Computed values

Be-doped monoclinic HfO2 (P21/c) with Be on 9.38% of cation sites and charge-compensating vacancies on 4.69% of O sites, fully relaxed, single Hf29Be3O61 SQS
functional: HSE06 hybrid DFT
remark: not checked against measurements
calculated band gap (counting any defect levels): 5.26 eV

Al-doped, O-deficient tetragonal Hf0.5Zr0.5O2 (P42/nmc) with Al on 6.25% of cation sites and compensating vacancies on 1.56% of O sites, Hf15Zr15Al2O63 SQS supercell, one configuration, matched to the polar phase's (111) plane at -2% biaxial strain, own lowest-energy orientation
functional: r2SCAN+rVV10
remark: the tetragonal cell is distorted, and is tetragonal only on average
mean Born effective charge of Al: 3.31 e
mean Born effective charge of Hf: 5.14 e
mean Born effective charge of Zr: 5.26 e
mean Born effective charge of O: -2.58 e

Ru(0001) (clean surface), C atom (bonded to 3 H and C) of intact adsorbed BuNH2, adsorbed at a surface density of 0.99 × 10¹⁴ per cm²
functional: RPBE ΔSCF on r2SCAN+rVV10 geometries
remark: its lab check passed, but had no case like this
core-level C 1s binding energy (from the Fermi level, calibrated to one measured line): 284.57 eV

4H-SiC (P63mc) with Ga on 1.56% of the Si sites (7.6×10²⁰ cm⁻³), periodic array of neutral dopants, site beside 4 C (hexagonal), at the undoped r2SCAN lattice, site symmetry 3m, no spin-orbit coupling
functional: HSE06 on r2SCAN geometries
remark: not checked against measurements; another form is close in energy, and other methods may prefer it
number of free holes per dopant: 1

an isolated pair of neutral Ti and Os atoms, lowest electronic state found, spin-unrestricted
functional: scalar-relativistic r2SCAN
expectation value of S² (0.3 Å apart): 6.02
expectation value of S² (0.35 Å apart): 6.01
expectation value of S² (0.4 Å apart): 2.01
expectation value of S² (0.45 Å apart): 2.02
expectation value of S² (0.5 Å apart): 2.01
expectation value of S² (0.6 Å apart): 2.01

fragmentation of adsorbed CH2OH into CH2 and OH adspecies on Si-terminated NbSi2(10-12)
functional: harmonic transition-state theory on optB88-vdW//rev-vdW-DF2
remark: the same calculation in rev-vdW-DF2 missed its lab check on barriers
log10 of the forward rate constant in s⁻¹ (200 °C): 5.5
log10 of the forward rate constant in s⁻¹ (300 °C): 6.9
log10 of the forward rate constant in s⁻¹ (400 °C): 7.8
log10 of the backward rate constant in s⁻¹ (300 °C, per site at unit coverages): -6.3

(10-11) Ni2Al3 surface (P-3m1, trigonal), outer planes as cut: Ni/Ni/Al/Al2 at depths of 0.0/0.1/1.4/1.5 Å, axes: 4.0 × 4.0 × 4.9 Å
functional: optB88-vdW//rev-vdW-DF2
remark: not checked against measurements
surface energy (at mid-range chemical potentials): 2.84 J/m²

a-SiO2 with OH coverage of 4.1 nm⁻², Al atom (bonded to C and 2 Cl, and to O of the surface) of intact adsorbed AlMeCl2, adsorbed at a surface density of 0.69 × 10¹⁴ per cm²
functional: r2SCAN on r2SCAN+rVV10 geometries
remark: one small patch, and a learned potential made the glass; the surface is metastable, as it has a lower form
Bader charge of Al (ground state): 2.37 e
Bader charge of Al (with the core hole, counting its charge): 2.55 e
adsorbate's gain of Bader electrons with the core hole (which overstates the charge transfer): 0.13

CoSi2, open [11-2] step on the (111) surface, fluorite structure, unreconstructed, terrace ending in a whole Si-Co-Si layer, one layer high, from the vicinal (153) surface with terraces 5.6 Å wide, second lowest-energy edge termination in PBEsol at midway chemical potentials, whose least coordinated atom is Si with 5 neighbours, stoichiometric, for the Co atom with 5 neighbours within 2.76 Å
functional: DFT (PBEsol)
outward displacement from the bulk site (normal to the vicinal surface): -0.03 Å
mean change in its bond lengths from the bulk: -1.2 %
centre of its occupied d states (relative to the Fermi level): -1.76 eV

Al3Y (P63/mmc), off-center C on Al's site
functional: PBEsol + defect scattering theory
remark: not checked against measurements; another form has nearly the same energy
residual resistivity in the dilute limit (averaged over directions): 33.6 μΩ cm per at.%

a free-standing (001) film of 6 cation layers cut from polar orthorhombic (Pca21) Hf0.5Zr0.5O2, polar axis c, Hf and Zr in alternate planes, 1×2 cell, with 2 × (OH⁻ added on the positive face and H⁺ added on the negative face), doped with 1 Ti for Hf per 53 Å² cell, dopants in the outermost cation layer at the polarization's positive face
functional: one-shot HSE06 on r2SCAN+rVV10 orbitals and geometries
remark: the same calculation in r2SCAN+rVV10 missed its lab check
segregation energy from the film's middle (negative if favorable): -0.929 eV per Ti

amorphous 1:3:2 indium-gallium-zinc oxide, O atom (bonded to 2 Ga and 1 Zn; 3.70 Å from the defect) at interstitial H (charge +1; as a hydroxyl; nearest metals Zn at 2.5 Å, In at 2.5 Å, Ga at 2.5 Å, Zn at 2.6 Å and In at 2.7 Å)
functional: r2SCAN meta-GGA
remark: such values missed their lab check; a learned potential made the glass
quadrupole coupling C_Q of ¹⁷O: 5.27 MHz
field-gradient asymmetry η: 0.47

the reaction CH2NC* → CH2* + CN* on N-terminated ε-TaN(10-11)
functional: RPBE//rev-vdW-DF2
remark: not checked against measurements
reaction energy (each species adsorbed separately): -0.82 eV

Mo(110) (clean surface), Cl atom (bonded to 3 Mo of the surface; one of 3 alike) of reacted SiHCl3 (split into SiH (on Mo) and 3 × Cl (on Mo)), adsorbed at a surface density of 0.89 × 10¹⁴ per cm²
functional: PBEsol ΔSCF on r2SCAN+rVV10 geometries
remark: its lab check passed, but had no case like this; other products may be lower
core-level Cl 2p3/2 binding energy (from the Fermi level, calibrated to one measured line): 199.49 eV

first transition state in the aqueous cleavage of the Si-Si bond of Si(AsH2)(SiH3)(OH)-SiH3 (a cluster model of silicon with arsenic) by OH⁻, 3 further explicit waters, etchant at 1 mol/L, associative path; at this point: Si-O forms
functional: B3LYP-D4/C-PCM
Si-Si distance (bond to the leaving group): 2.340 Å
magnitude of the imaginary frequency: 86 cm-1
Si-O distance (forming bond): 2.526 Å
angle between the forming bond and the bond to the leaving group: 74 degrees

the aqueous equilibrium NH4⁺ ⇌ NH3 + H⁺
functional: PBE0-D3(BJ)/SMD//B3LYP-D4 with no outer waters and a literature proton hydration energy
remark: the same calculation in ωB97M-V/SMD missed its lab check; the method's mean absolute error on like measurements is 3.8 log units
pKa at 25 °C: 8.7

La2Ni2Zn (Immm, orthorhombic), r2SCAN-relaxed structure, a < b < c
functional: DFT (PBEsol)
mean Fermi velocity: 3.54 ×10⁵ m/s

gaseous pyrazole
functional: binary-encounter-Bethe (BEB) theory on Hartree-Fock orbitals with an ωB97M-V threshold
remark: not checked against measurements
total electron-impact ionization cross section at 70 eV: 9.74 Å²
total electron-impact ionization cross section at 100 eV: 9.63 Å²
total electron-impact ionization cross section at 200 eV: 7.82 Å²
total electron-impact ionization cross section at 500 eV: 4.67 Å²
total electron-impact ionization cross section at 1000 eV: 2.85 Å²

diffusion of the Mo vacancy along the (211) twin boundary in C11b MoSi2
functional: r2SCAN meta-GGA
remark: not checked against measurements
migration barrier (along [1-20]): 3.33 eV
migration barrier (along [21-5]): 3.33 eV
migration barrier in the easiest direction minus the bulk's: -2.57 eV
migration barrier in the easiest direction minus the bulk's, plus the segregation energy: -3.27 eV

HfN(100) slab, Hf/N-terminated, with adsorbed atomic Br
functional: rev-vdW-DF2
remark: the program warned about an electronic state
shortest bond from adsorbate Br to surface Hf: 2.63 Å

Si, substitutional tin neighboring interstitial nitrogen, charge +1, atom: Sn with 5 Si at 2.55 to 3.22 Å, part of the defect
functional: r2SCAN ΔSCF
remark: such values missed their lab check, which had only other elements; one k-point can split like atoms by about 0.3 eV
core-level Sn 3d binding-energy shift (relative to Sn on Si's site at charge 0): 0.59 eV
initial-state part of the Sn 3d shift (relative to Sn on Si's site at charge 0): 0.66 eV
final-state (screening) part of the Sn 3d shift (relative to Sn on Si's site at charge 0): -0.07 eV

dissociative electron attachment to gas-phase TiH2Cl yielding TiH2⁻ + Cl
functional: CCSD(T)//ωB97X-D3(BJ)
remark: not checked against measurements; a ground state's spin is unsure
thermochemical threshold energy at 0 K: 4.25 eV

tetragonal (P42/nmc) ZrO2 with Mg on 9.38% of the cation sites and compensating vacancies on 4.69% of the O sites, stress-free, one quasi-random Zr29Mg3O61 cell
functional: DFT (PBEsol)
remark: not checked against measurements
shortest edge of the pseudocubic cell: 5.060 Å
middle edge of the pseudocubic cell: 5.063 Å
longest edge of the pseudocubic cell: 5.115 Å

ZnInGaO4 (R3m, rhombohedral), tin replacing zinc
functional: r2SCAN meta-GGA
Bader charge of the Sn atom (defect charge +2): 2.47 e

amorphous 4:2:3 indium-gallium-zinc oxide, Zn atom (bonded to 4 O; 3.75 Å from the defect) at interstitial H (charge +1; as a hydroxyl; nearest metals In at 2.6 Å, In at 2.6 Å, In at 2.7 Å, Ga at 2.8 Å and In at 3.0 Å)
functional: HSE06 on r2SCAN geometries
remark: such values missed their lab check; a learned potential made the glass
quadrupole coupling C_Q of ⁶⁷Zn: -33.1 MHz

the aqueous cleavage of the Si-O bond of Si(OSiH3)(OH)2-OSiH3 (a cluster model of SiO2) by HF, 1 further explicit water, etchant at 1 mol/L, associative path
functional: ωB97M-V/C-PCM//B3LYP-D4
remark: this method missed its lab check
Gibbs energy of the reactant complex relative to the separated reactants (25 °C): 22.2 kJ/mol
Gibbs energy of the first transition state relative to the separated reactants (Si-F forms and 2 H transfers, 25 °C): 85.6 kJ/mol
Gibbs energy of the first intermediate relative to the separated reactants (adduct, 25 °C): 28.0 kJ/mol
Gibbs energy of the second transition state relative to the separated reactants (2 H transfers, 25 °C): 75.8 kJ/mol
Gibbs energy of the second intermediate relative to the separated reactants (adduct, 25 °C): 43.5 kJ/mol
Gibbs energy of the product complex relative to the separated reactants (25 °C): 13.6 kJ/mol

ZnO (P63mc) with F on 2.08% of the O sites (8.8×10²⁰ cm⁻³), periodic array of neutral dopants, at the undoped r2SCAN lattice, no spin-orbit coupling
functional: TASK on r2SCAN geometries
remark: not checked against measurements
dopant scattering potential for electrons (rms matrix element times cell volume, between states 0.60 Å⁻¹ apart and 1.05 eV from the band edge): 34 eV Å³

amorphous 2:1:1 indium-gallium-zinc oxide, In atom (bonded to 5 O at 2.05 to 2.29 Å), defect-free quenched configuration #6
functional: HSE06 on r2SCAN geometries
remark: such values missed their lab check, which had only other elements; a learned potential made the glass; the sign means little, as η is near 1
quadrupole coupling C_Q of ¹¹⁵In: 241 MHz

gaseous GeCl3(StBu), name: (tert-butanethiolato)trichlorogermane
functional: ωB97M-V//ωB97X-D3(BJ)
remark: not checked against measurements
vertical ionization energy: 9.52 eV
adiabatic ionization energy: 9.11 eV
vertical electron affinity: 0.24 eV
adiabatic electron affinity: 1.56 eV
anion vertical detachment energy: 3.21 eV

β-Si3N4(0001) with 6.0 NH2 and 6.0 NH per nm², band of the Si-N stretch of NH2 bonded to Si (mixed with the motion of the slab's own bonds; one mode per cell) at the reacting site before the step N-H* + SiH3(NiPr2) → N-SiH3* + HNiPr2, 1.5 nm² cell
functional: DFT (PBEsol)
remark: not checked against measurements
infrared intensity (per cell, field normal to the surface): 18 km/mol

isolated neutral S–Sb atom pair, lowest electronic state found, head-on collision, vs. center-of-mass energy
functional: scalar-relativistic LDA
remark: not checked against measurements
distance of closest approach (at 1000 eV): 0.575 Å
distance of closest approach (at 3000 eV): 0.3874 Å

gaseous SiMe2(nPr), name: dimethyl(propyl)silicon
functional: ωB97M-V//ωB97X-D3(BJ)
remark: not checked against measurements
vertical ionization energy: 6.92 eV
adiabatic ionization energy: 5.84 eV
vertical electron affinity: 0.30 eV
anion vertical detachment energy: 1.51 eV